We ran anisotropic Eliashberg theory in r²SCAN on hexagonal ThAu2 [#191] and found that its r2SCAN superconducting critical temperature from the anisotropic Eliashberg equations is 0.1 K.
When hexagonal ScZr2N3 [#186] is calculated with anisotropic Eliashberg theory in r²SCAN, the r2SCAN superconducting critical temperature from the anisotropic Eliashberg equations is 0.0 K.
When tetragonal LaCu2P2 [#139] is calculated with anisotropic Eliashberg theory in r²SCAN, the r2SCAN superconducting critical temperature from the anisotropic Eliashberg equations is 1.0 K.
We ran anisotropic Eliashberg theory in r²SCAN on rhombohedral Co2Be9B [#160] and found that its r2SCAN superconducting critical temperature from the anisotropic Eliashberg equations is 0.0 K.
When LiLaMg2 [P42/mmc] is calculated with anisotropic Eliashberg theory in r²SCAN, the r2SCAN superconducting critical temperature from the anisotropic Eliashberg equations is 0.0 K.
When rhombohedral TiNbC2 [#166] is calculated with anisotropic Eliashberg theory in r²SCAN, the r2SCAN superconducting critical temperature from the anisotropic Eliashberg equations is 5.4 K.
When monoclinic HfTa5C5 [#12] is calculated with anisotropic Eliashberg theory in r²SCAN, the r2SCAN superconducting critical temperature from the anisotropic Eliashberg equations is 1.1 K.
We ran anisotropic Eliashberg theory in r²SCAN on δ-titanium nitride and found that its r2SCAN superconducting critical temperature from the anisotropic Eliashberg equations is 12.1 K. Measurements on TiN (Fm-3m) find a superconducting temperature of 4.8 K (fcc).